First-principles data

r2SCAN+rVV10 predicts that Ti-doped t-ZrO₂ (P42/nmc, 6.25% Ti on cation sites) (εxx = εyy = 0% referred to the polar phase's (001) plane, this phase's own lowest-energy orientation, one SQS realization, Zr₃₀Ti₂O₆₄) has an average Born effective charge of Ti of 5.19 e, an average Born effective charge of Zr of 5.44 e and an average Born effective charge of O of -2.71 e.